Relaxed structures from a DFT study of interstitial O near the interface of amorphous HfO2 on amorphous In3GaZn2O8

They can include metastable forms and reference structures, such as a clean host or a free molecule. Learned potentials proposed many of the starting structures, and made any amorphous part.

A periodic cell (Ga10Hf40In30O161Zn20, charge +1, net moment 1 μB), relaxed in r2SCAN:
261
Lattice="11 0 0 0 11 0 0 0 26.6804" pbc="T T T"
O 7.913 0.882 -0.002
O 4.334 5.724 0.328
In 1.753 9.257 0.276
O 5.029 0.019 0.532
O 3.498 8.244 0.731
Ga 0.897 4.072 0.773
In 9.616 1.859 0.92
O 10.631 5.423 1.012
Zn 5.039 1.887 1.086
O 0.452 7.799 1.139
Zn 6.923 7.398 1.429
O 6.987 5.307 1.47
O 7.404 9.613 1.479
O 8.881 7.346 1.571
In 9.618 9.419 1.79
O 0.589 2.606 1.924
O 0.704 10.224 1.908
In 1.884 0.953 1.994
O 2.002 5.02 2.038
In 4.875 9.502 1.964
In 3.676 6.486 2.132
Zn 7.208 0.431 2.162
In 8.894 5.276 2.332
O 3.572 2.154 2.433
Ga 0.751 6.426 2.421
O 9.217 0.43 2.472
O 6.43 2.277 2.498
Zn 5.941 4.119 2.513
O 9.142 3.212 2.759
O 5.398 7.604 2.766
O 3.136 10.398 2.938
Zn 3.043 3.778 3.339
O 2.125 7.327 3.31
O 4.611 5.015 3.523
O 5.812 10.723 3.516
O 10.51 5.925 3.696
In 1.537 9.239 3.701
Zn 4.257 0.843 3.826
O 10.258 9.099 3.885
Zn 7.751 2.402 3.952
In 10.999 3.39 3.971
O 0.698 1.281 4.253
O 7.891 5.629 4.251
In 9.953 0.137 4.507
In 5.783 6.584 4.668
In 9.249 7.386 4.679
O 1.857 3.915 4.833
O 7.286 8.092 4.921
O 8.02 0.703 4.965
In 6.647 9.96 5.303
O 3.513 1.375 5.471
O 9.806 3.645 5.645
O 7.065 3.101 5.683
O 3.862 6.928 5.688
Ga 8.126 4.642 5.841
O 1.857 9.303 5.755
In 1.549 1.209 6.212
In 2.628 5.285 6.199
O 4.747 9.74 6.314
O 6.304 5.484 6.38
O 10.674 0.068 6.518
Ga 3.367 8.49 6.522
O 9.915 7.96 6.556
Ga 4.264 0.442 6.885
Zn 5.523 3.609 6.853
In 7.648 1.433 6.978
Zn 0.332 9.2 6.973
O 7.441 10.368 7.206
O 5.569 1.615 7.406
O 8.83 5.335 7.43
O 3.853 4.247 7.488
O 1.046 5.539 7.475
In 10.592 3.996 7.667
O 2.74 0.333 7.886
O 0.867 2.283 7.923
Ga 9.156 7.074 7.935
O 9.097 2.342 8.095
Zn 6.381 6.076 8.182
O 2.861 8.108 8.264
In 10.347 0.599 8.564
O 7.546 7.566 8.748
O 6.342 4.096 8.8
O 0.517 9.776 8.861
Zn 1.482 6.743 8.97
In 7.037 9.687 9.095
Zn 2.151 1.949 9.343
O 10.426 7.035 9.277
Zn 5.423 1.325 9.418
In 2.659 9.819 9.501
In 4.325 4.477 9.561
O 4.981 10.395 9.586
O 7.293 1.211 9.691
In 8.024 3.376 9.749
O 9.069 10.047 9.725
O 10.055 4.263 9.791
O 5.283 6.443 9.824
O 3.995 2.459 9.883
O 2.654 5.652 10.231
Ga 10.528 8.815 10.251
O 10.459 1.209 10.532
O 2.324 0.469 10.725
O 1.34 8.013 10.709
Ga 9.815 5.929 10.776
In 7.017 7.08 11.011
In 3.759 7.211 11.092
In 8.539 0.576 11.242
O 1.659 2.964 11.201
O 8.018 5.278 11.167
O 6.662 9.115 11.172
O 9.182 7.684 11.325
In 10.609 3.057 11.58
O 3.55 9.171 11.585
Ga 5.155 10.142 11.558
O 8.502 2.705 11.755
Zn 0.797 0.413 11.866
In 3.574 1.937 11.929
O 4.061 4.086 12.088
In 2.036 4.799 12.114
O 10.833 9.715 12.083
O 5.439 0.903 12.225
O 10.876 5.252 12.178
O 5.393 6.778 12.533
In 1.345 8.344 12.788
Zn 8.053 4.223 12.896
In 9.145 8.81 13.099
O 8.107 10.729 13.053
O 10.79 1.521 13.154
O 2.592 6.597 13.195
Ga 4.991 5.118 13.257
O 2.568 0.979 13.531
O 5.209 9.868 13.669
O 6.397 4.093 13.783
O 10.708 7.505 13.878
O 1.216 3.921 13.96
O 7.723 7.707 14.045
Zn 5.869 8.059 13.979
Hf 6.356 0.434 14.223
Zn 3.378 10.367 14.326
O 9.198 4.59 14.411
Hf 10.971 5.587 14.385
Zn 9.739 0.71 14.638
Hf 1.18 2.018 14.692
O 2.232 8.776 14.678
O 4.323 5.304 14.998
O 5.178 1.932 15.073
Hf 3.136 6.993 15.344
O 8.067 0.412 15.412
O 0.46 10.965 15.37
Zn 8.288 6.734 15.549
O 10.382 2.429 15.631
O 4.893 7.985 15.66
Hf 5.81 3.89 15.755
O 1.48 5.925 15.837
O 2.434 2.385 16.225
O 5.836 10.774 16.175
O 9.982 5.959 16.266
O 3.094 10.74 16.268
O 7.465 2.787 16.37
Hf 9.21 3.888 16.448
O 6.99 5.423 16.36
Hf 1.347 9.748 16.656
Hf 4.336 1.205 16.85
O 7.631 7.942 17.035
Hf 5.806 8.944 17.195
Hf 7.789 0.914 17.33
O 4.647 3.394 17.324
O 2.508 7.846 17.29
O 10.795 8.301 17.356
O 0.117 4.093 17.577
Hf 0.634 6.43 17.657
O 9.484 10.684 17.663
Hf 2.009 3.318 17.917
O 9.243 2.08 18.238
O 8.597 4.634 18.247
O 5.947 1.275 18.322
Hf 7.056 6.034 18.325
Hf 9.038 8.81 18.328
O 5.291 7.399 18.412
O 4.478 9.915 18.512
O 7.222 10.022 18.507
O 1.292 10.664 18.463
O 3.359 1.876 18.668
O 2.162 5.194 18.7
O 0.891 2.128 19.116
Hf 10.487 0.557 19.233
O 5.933 4.837 19.298
Hf 3.558 8.158 19.319
Hf 5.239 3.003 19.427
Hf 10.044 3.667 19.442
O 10.657 5.866 19.493
O 8.344 7.176 19.466
O 1.444 7.725 19.712
O 9.997 9.479 20.003
Hf 5.906 10.697 20.034
Hf 2.511 0.66 20.082
O 6.828 2.508 20.505
Hf 1.494 5.785 20.626
O 3.578 6.6 20.624
O 4.529 1.036 20.724
O 9.834 1.93 20.706
O 2.732 9.69 20.715
O 8.76 4.499 20.789
O 5.118 9.049 20.918
O 0.647 0.17 20.997
O 0.504 3.979 21.017
O 4.228 3.672 21.094
Hf 9.278 6.364 21.132
Hf 0.705 9.073 21.194
O 7.378 10.732 21.342
O 2.303 1.904 21.713
O 0.079 6.974 21.878
Hf 7.474 3.519 22.024
O 8.021 7.676 22.013
Hf 0.327 2.14 22.083
Hf 4.332 5.45 22.133
O 6.342 5.233 22.248
O 2.231 5.619 22.517
Hf 4.151 2.128 22.645
Hf 3.936 9.115 22.583
Hf 8.235 9.584 22.618
O 1.99 8.535 22.797
O 10.252 9.408 22.805
O 4.191 0.015 23.107
O 8.684 5.375 23.178
O 4.88 7.322 23.231
O 6.187 2.365 23.259
O 8.885 2.623 23.285
O 4.046 4.047 23.598
Hf 7.038 6.707 23.608
O 0.629 0.675 23.721
O 0.438 3.253 23.809
Hf 1.355 6.859 23.824
O 7.145 8.773 24.133
O 8.636 10.92 24.251
O 3.234 1.831 24.555
Hf 9.689 4.179 24.558
Hf 7.518 1.668 24.674
Hf 10.538 10.252 24.701
O 3.78 9.162 24.843
O 6.125 0.184 24.946
O 10.918 5.924 24.877
O 5.831 5.782 25.029
O 2.837 6.285 25.012
O 0.63 8.509 25.243
Hf 4.124 0.097 25.263
Hf 1.182 1.92 25.258
O 8.334 6.979 25.279
O 8.09 3.345 25.604
Hf 3.884 4.299 25.572
Hf 4.502 7.355 25.634
O 8.611 5.682 25.903
Hf 7.315 9.863 26.046
O 10.84 0.625 26.184
O 10.64 3.182 26.219
O 5.307 3.13 26.34
O 2.213 3.497 26.295
Zn 6.766 4.596 26.344
O 9.356 9.227 26.257
Hf 10.114 7.121 26.397
O 2.38 0.296 26.497
O 6.064 8.284 26.544

A periodic cell (Ga10Hf40In30O161Zn20, charge -1, net moment 1 μB), relaxed in r2SCAN:
261
Lattice="11 0 0 0 11 0 0 0 26.6804" pbc="T T T"
O 5.775 8.674 0.05
O 7.895 0.944 0.095
O 8.132 7.505 0.079
In 1.645 9.204 0.294
O 4.32 5.748 0.386
O 4.228 0.186 0.56
Ga 0.824 4.141 0.739
O 3.356 8.21 0.751
In 9.634 1.907 0.948
O 10.449 5.522 0.932
Zn 4.843 1.931 1.057
O 0.228 7.85 1.197
O 6.99 5.357 1.476
O 7.588 9.623 1.464
Zn 6.976 7.587 1.704
In 9.721 9.409 1.902
In 4.721 9.57 1.881
O 0.803 10.299 1.885
O 0.515 2.717 1.962
O 1.906 5.091 1.994
Zn 7.269 0.455 2.112
In 3.64 6.524 2.164
In 1.758 1.05 2.421
Zn 5.88 4.122 2.389
In 8.834 5.331 2.411
Ga 0.657 6.469 2.426
O 9.283 0.458 2.519
O 3.457 2.25 2.504
O 6.235 2.233 2.555
O 8.795 7.521 2.593
O 9.031 3.231 2.765
O 5.323 7.688 2.833
O 3.131 10.457 3.155
O 2.055 7.343 3.303
Zn 2.967 3.883 3.395
O 5.839 10.684 3.401
O 4.577 5.034 3.486
O 10.571 5.743 3.733
Zn 4.417 0.977 3.779
Zn 7.654 2.409 3.936
In 1.603 9.238 3.869
In 10.905 3.556 3.998
O 10.441 9.228 4.039
O 0.674 1.394 4.29
O 7.842 5.594 4.322
In 9.94 0.216 4.572
In 9.158 7.454 4.646
In 5.745 6.544 4.71
O 7.964 0.678 4.947
O 1.828 3.852 4.95
O 7.175 8.042 5.15
In 6.6 9.952 5.278
O 3.563 1.424 5.428
O 7.01 3.051 5.678
O 9.746 3.627 5.707
O 3.836 6.874 5.783
Ga 8.031 4.614 5.885
O 1.887 9.136 5.925
In 1.592 1.499 6.213
In 2.595 5.253 6.312
O 4.726 9.735 6.34
O 6.222 5.409 6.401
O 10.749 0.158 6.536
O 9.865 7.983 6.529
Ga 3.424 8.428 6.661
Ga 4.235 0.449 6.848
Zn 5.44 3.551 6.887
In 7.614 1.43 6.971
Zn 0.27 9.241 6.957
O 7.439 10.365 7.194
O 5.549 1.563 7.44
O 8.741 5.359 7.465
O 0.961 5.602 7.487
O 3.751 4.139 7.573
In 10.509 4.047 7.702
O 2.699 0.44 7.831
Ga 9.089 7.12 7.909
O 0.844 2.393 7.961
O 9.051 2.331 8.119
Zn 6.445 6.024 8.166
O 3.019 8.108 8.48
In 10.353 0.624 8.567
O 6.338 4.028 8.823
O 7.506 7.6 8.754
O 0.528 9.768 8.868
Zn 1.361 6.711 9.025
In 7.027 9.725 9.096
O 10.339 7.051 9.268
Zn 5.404 1.312 9.436
Zn 2.106 2.093 9.399
In 2.635 9.994 9.434
In 4.353 4.444 9.602
O 4.891 10.396 9.599
O 7.268 1.133 9.729
O 9.081 10.045 9.72
In 8.01 3.338 9.789
O 10.019 4.268 9.818
O 5.334 6.386 9.77
O 3.991 2.443 9.926
O 2.674 5.659 10.188
Ga 10.508 8.805 10.264
O 10.444 1.25 10.52
In 3.745 7.398 10.612
O 2.285 0.541 10.738
O 1.256 7.9 10.728
Ga 9.769 5.94 10.788
In 6.984 7.09 11.042
O 6.575 9.112 11.125
O 1.647 3.035 11.189
O 7.98 5.281 11.177
In 8.566 0.563 11.258
O 9.136 7.69 11.343
In 10.609 3.076 11.643
O 3.455 9.164 11.588
Ga 5.087 10.14 11.58
O 8.489 2.695 11.787
Zn 0.759 0.399 11.861
In 3.557 1.963 11.965
O 4.054 4.106 12.077
In 2.046 4.873 12.076
O 10.827 9.7 12.06
O 5.413 0.903 12.229
O 10.867 5.278 12.165
O 5.259 6.837 12.461
In 1.386 8.356 12.774
Zn 8.085 4.255 12.913
O 8.059 10.675 13.024
In 9.143 8.8 13.126
O 10.8 1.51 13.155
Ga 4.988 5.173 13.213
O 2.269 6.497 13.421
O 2.596 0.995 13.561
O 5.187 9.858 13.64
O 6.404 4.163 13.753
O 1.214 3.904 13.926
O 10.703 7.581 13.916
Zn 5.824 8.036 13.949
O 7.684 7.663 14.008
Hf 6.364 0.416 14.199
Zn 3.382 10.379 14.346
O 9.278 4.629 14.377
Hf 0.084 5.663 14.371
Zn 9.79 0.707 14.689
Hf 1.184 2.046 14.689
O 2.265 8.782 14.683
O 4.332 5.32 14.966
O 5.221 1.943 15.055
O 8.084 0.421 15.383
Hf 3.128 6.978 15.367
O 0.485 10.932 15.358
Zn 8.309 6.73 15.532
O 10.432 2.403 15.674
Hf 5.839 3.915 15.727
O 4.898 7.987 15.659
O 1.534 5.849 15.921
O 5.845 10.756 16.133
O 2.476 2.407 16.211
O 10.04 5.991 16.231
O 7.519 2.821 16.32
O 3.111 10.755 16.284
Hf 9.289 3.898 16.372
O 6.957 5.472 16.35
Hf 1.37 9.745 16.653
Hf 4.359 1.225 16.822
O 7.673 7.962 17.018
Hf 5.834 8.942 17.178
Hf 7.82 0.937 17.303
O 4.704 3.411 17.316
O 2.519 7.848 17.288
O 10.818 8.31 17.369
O 0.139 4.105 17.575
O 9.509 10.686 17.649
Hf 0.655 6.443 17.675
Hf 2.019 3.327 17.905
O 8.639 4.657 18.155
O 5.969 1.277 18.266
O 9.24 2.069 18.256
Hf 7.083 6.013 18.33
Hf 9.057 8.811 18.334
O 5.324 7.376 18.387
O 1.308 10.686 18.45
O 4.529 9.91 18.494
O 7.259 10.043 18.511
O 3.381 1.894 18.657
O 2.201 5.177 18.72
O 0.899 2.144 19.124
Hf 10.505 0.556 19.226
O 6.007 4.794 19.35
Hf 3.619 8.156 19.32
Hf 5.269 2.968 19.419
Hf 10.046 3.676 19.396
O 10.677 5.878 19.472
O 8.344 7.181 19.472
O 1.49 7.714 19.706
O 10.035 9.478 20.002
Hf 2.539 0.659 20.073
Hf 5.977 10.706 20.054
O 6.841 2.321 20.484
Hf 1.546 5.789 20.626
O 3.64 6.593 20.627
O 4.542 1.008 20.7
O 9.818 1.942 20.706
O 8.668 4.473 20.652
O 2.756 9.685 20.693
O 5.151 9.03 20.834
O 0.674 0.175 20.976
O 0.472 4.03 20.996
O 4.32 3.625 21.119
Hf 9.328 6.307 21.106
Hf 0.747 9.067 21.192
O 7.383 10.592 21.45
O 2.335 1.918 21.698
O 0.134 6.962 21.865
Hf 0.341 2.168 22.038
Hf 7.564 3.358 21.973
Hf 4.425 5.431 22.149
O 8.121 7.614 22.084
O 6.434 5.035 22.397
O 2.317 5.563 22.495
Hf 4.01 9.021 22.536
Hf 4.191 2.103 22.658
Hf 8.33 9.518 22.738
O 2.051 8.484 22.764
O 10.345 9.422 22.853
O 8.879 5.286 22.955
O 5.047 7.246 23.067
O 4.233 10.963 23.057
O 6.224 2.223 23.26
O 8.901 2.559 23.319
O 0.498 0.816 23.609
O 4.117 4.027 23.636
Hf 7.223 6.52 23.661
O 0.451 3.324 23.76
Hf 1.415 6.806 23.81
O 7.353 8.553 24.297
O 8.667 10.866 24.349
Hf 9.676 4.197 24.528
O 3.245 1.797 24.574
O 3.927 9.015 24.677
Hf 10.798 10.28 24.748
Hf 7.516 1.597 24.756
O -0.001 5.834 24.858
O 2.928 6.294 24.997
O 5.853 5.879 25.106
O 6.113 0.091 25.174
Hf 1.153 1.994 25.169
O 8.534 6.036 25.237
O 0.619 8.315 25.183
Hf 4.029 10.969 25.171
O 8.036 3.414 25.541
Hf 3.877 4.342 25.603
O 1.915 10.72 25.55
Hf 4.574 7.381 25.715
Hf 7.495 9.71 26.07
O 10.788 0.827 26.157
O 10.624 3.294 26.198
Hf 10.08 7.132 26.214
O 2.199 3.511 26.3
O 9.632 9.348 26.284
O 5.309 3.239 26.445
Zn 6.842 4.697 26.352

A periodic cell (Ga10Hf40In30O161Zn20, charge -1, net moment 1 μB), relaxed in r2SCAN:
261
Lattice="11 0 0 0 11 0 0 0 26.6804" pbc="T T T"
O 7.922 0.832 0.018
O 4.321 5.73 0.335
In 1.733 9.226 0.285
O 4.873 0.072 0.604
O 3.516 8.259 0.743
Ga 0.908 4.06 0.795
In 9.619 1.837 0.914
O 10.657 5.419 1.041
Zn 5.02 1.928 1.09
O 0.404 7.804 1.113
Zn 6.901 7.402 1.433
O 7.318 9.584 1.426
O 6.951 5.316 1.5
O 8.86 7.351 1.599
In 9.643 9.395 1.809
O 0.598 2.588 1.939
In 1.912 0.937 1.994
In 4.895 9.521 1.992
O 0.739 10.212 1.951
Zn 7.21 0.423 2.072
O 2.006 5.006 2.076
In 3.674 6.483 2.139
In 8.887 5.267 2.293
Ga 0.734 6.438 2.392
O 9.218 0.394 2.477
O 3.562 2.174 2.458
O 6.412 2.265 2.505
Zn 5.929 4.109 2.531
O 9.134 3.198 2.745
O 5.381 7.606 2.789
O 3.157 10.403 3.007
O 2.115 7.327 3.292
Zn 3.024 3.783 3.38
O 4.597 5.013 3.544
O 5.847 10.731 3.54
O 10.526 5.899 3.697
Zn 4.308 0.875 3.816
In 1.576 9.233 3.756
Zn 7.753 2.358 3.932
O 10.292 9.086 3.913
In 10.978 3.419 3.96
O 7.907 5.625 4.229
O 0.696 1.306 4.265
In 9.983 0.131 4.511
In 5.792 6.574 4.673
In 9.26 7.362 4.671
O 1.846 3.843 4.906
O 7.299 8.086 4.92
O 8.056 0.682 4.977
In 6.671 9.953 5.316
O 3.544 1.395 5.461
O 7.06 3.075 5.646
O 9.802 3.656 5.652
Ga 8.097 4.632 5.823
O 3.877 6.893 5.758
O 1.882 9.17 5.826
In 1.569 1.374 6.198
In 2.626 5.255 6.241
O 6.319 5.465 6.353
O 4.76 9.719 6.35
O 10.733 0.095 6.529
O 9.901 7.983 6.551
Ga 3.411 8.446 6.611
Zn 5.501 3.575 6.841
Ga 4.265 0.437 6.866
In 7.649 1.44 6.959
Zn 0.322 9.219 6.971
O 7.472 10.365 7.217
O 5.583 1.572 7.419
O 8.808 5.357 7.42
O 3.822 4.187 7.512
O 1.013 5.578 7.463
In 10.557 4.027 7.672
O 2.724 0.384 7.844
O 0.863 2.344 7.94
Ga 9.136 7.101 7.924
O 9.087 2.334 8.101
Zn 6.462 6.028 8.148
O 2.986 8.102 8.426
In 10.356 0.602 8.564
O 7.54 7.585 8.748
O 6.369 4.046 8.792
O 0.542 9.757 8.88
Zn 1.408 6.712 8.992
In 7.047 9.709 9.108
O 10.389 7.038 9.277
Zn 5.429 1.324 9.423
Zn 2.115 2.057 9.389
In 2.659 9.958 9.458
In 4.361 4.446 9.553
O 4.939 10.403 9.595
O 7.295 1.165 9.728
O 9.091 10.04 9.735
In 8.035 3.342 9.774
O 10.041 4.264 9.803
O 5.339 6.394 9.752
O 4.002 2.449 9.907
O 2.685 5.643 10.187
Ga 10.529 8.797 10.272
O 10.458 1.236 10.52
O 2.302 0.528 10.742
In 3.754 7.364 10.668
O 1.298 7.903 10.745
Ga 9.792 5.927 10.787
In 6.994 7.072 11.036
O 6.597 9.095 11.139
O 1.656 3.022 11.183
O 7.996 5.272 11.172
In 8.576 0.57 11.267
O 9.155 7.679 11.336
In 10.621 3.064 11.636
O 3.492 9.169 11.568
Ga 5.116 10.143 11.577
O 8.507 2.702 11.785
Zn 0.773 0.392 11.871
In 3.562 1.956 11.959
O 4.048 4.091 12.095
In 2.047 4.859 12.083
O 10.833 9.69 12.071
O 5.423 0.904 12.232
O 10.871 5.265 12.175
O 5.25 6.819 12.454
In 1.366 8.335 12.799
Zn 8.092 4.248 12.919
O 8.058 10.677 13.029
In 9.131 8.794 13.117
O 10.796 1.5 13.162
Ga 4.982 5.16 13.225
O 2.281 6.488 13.431
O 2.589 0.995 13.565
O 5.184 9.86 13.652
O 6.407 4.159 13.755
O 1.208 3.898 13.935
O 10.682 7.558 13.928
Zn 5.812 8.032 13.94
O 7.671 7.65 13.991
Hf 6.356 0.416 14.215
O 9.261 4.632 14.404
Hf 0.067 5.639 14.393
Zn 3.373 10.38 14.359
Zn 9.775 0.717 14.706
Hf 1.173 2.038 14.703
O 2.255 8.776 14.698
O 4.335 5.318 14.981
O 5.211 1.944 15.056
O 8.073 0.405 15.398
Hf 3.115 6.966 15.384
O 0.476 10.941 15.38
Zn 8.306 6.72 15.514
O 10.417 2.421 15.685
Hf 5.84 3.903 15.731
O 4.887 7.977 15.652
O 1.514 5.846 15.944
O 2.459 2.413 16.227
O 5.825 10.771 16.158
O 7.506 2.799 16.34
O 10.019 5.977 16.268
O 3.098 10.763 16.298
Hf 9.262 3.899 16.424
O 6.998 5.437 16.352
Hf 1.36 9.746 16.672
Hf 4.35 1.238 16.84
O 7.649 7.941 17.012
Hf 5.812 8.932 17.178
Hf 7.803 0.923 17.323
O 4.705 3.398 17.312
O 2.515 7.847 17.313
O 10.806 8.303 17.374
O 0.106 4.099 17.62
Hf 0.627 6.428 17.706
O 9.496 10.687 17.656
Hf 1.991 3.32 17.925
O 8.606 4.627 18.232
O 5.962 1.281 18.318
O 9.217 2.058 18.294
Hf 7.082 6.027 18.321
Hf 9.04 8.811 18.323
O 5.307 7.397 18.407
O 4.497 9.899 18.512
O 7.226 10.021 18.48
O 1.296 10.665 18.475
O 3.37 1.896 18.669
O 2.172 5.175 18.736
O 0.889 2.118 19.123
Hf 10.482 0.548 19.254
O 5.944 4.851 19.305
Hf 3.573 8.149 19.335
Hf 5.258 3.016 19.44
Hf 10.029 3.656 19.46
O 10.657 5.858 19.524
O 8.363 7.173 19.463
O 1.452 7.711 19.724
O 10.006 9.481 19.997
Hf 5.905 10.69 20.013
Hf 2.517 0.663 20.081
O 6.827 2.525 20.537
O 3.595 6.59 20.631
O 4.536 1.021 20.724
O 9.844 1.922 20.738
Hf 1.504 5.775 20.653
O 2.748 9.692 20.706
O 8.739 4.49 20.79
O 5.138 9.044 20.924
O 0.661 0.165 21.004
O 0.502 3.974 21.032
O 4.242 3.663 21.106
Hf 9.284 6.346 21.161
Hf 0.718 9.073 21.205
O 7.425 10.736 21.268
O 2.313 1.901 21.718
O 0.087 6.97 21.898
O 8.03 7.665 22.005
Hf 0.338 2.142 22.106
Hf 7.479 3.526 22.073
Hf 4.348 5.447 22.156
O 6.353 5.235 22.289
O 2.241 5.612 22.531
Hf 3.969 9.111 22.605
Hf 8.215 9.582 22.576
Hf 4.161 2.115 22.662
O 2.017 8.529 22.782
O 10.252 9.424 22.785
O 4.213 0.015 23.129
O 8.696 5.362 23.18
O 6.186 2.332 23.283
O 8.869 2.609 23.327
O 4.828 7.288 23.251
O 4.054 4.035 23.61
O 0.643 0.667 23.721
Hf 7.061 6.757 23.656
O 0.426 3.247 23.826
Hf 1.356 6.86 23.841
O 6.886 8.89 23.935
O 8.609 10.845 24.267
O 3.241 1.827 24.574
Hf 9.658 4.2 24.626
Hf 7.511 1.628 24.708
Hf 10.552 10.237 24.691
O 10.946 5.903 24.886
O 3.763 9.158 24.856
O 5.843 5.787 25.035
O 2.827 6.263 25.027
O 8.468 7.418 25.011
O 6.113 0.164 25.058
O 0.649 8.523 25.203
Hf 4.107 0.089 25.3
Hf 1.173 1.926 25.265
O 8.074 3.272 25.649
Hf 3.894 4.294 25.586
Hf 4.486 7.349 25.631
O 8.688 5.56 26.017
Hf 7.376 9.758 25.974
O 10.812 0.647 26.157
O 10.656 3.183 26.245
O 2.23 3.48 26.323
Zn 6.838 4.648 26.341
Hf 10.009 7.093 26.34
O 9.43 9.3 26.336
O 5.327 3.16 26.359
O 2.323 0.274 26.482
O 6.105 8.215 26.461
